DFT results

compound	space group	method	remark	energy of mixing from HfCl4 and ZrCl4 in the P2/c structure [meV/atom]
HfZrCl₈	P2	DFT (PBE)	doubtful: it includes the strain energy of another functional's geometry	-0.116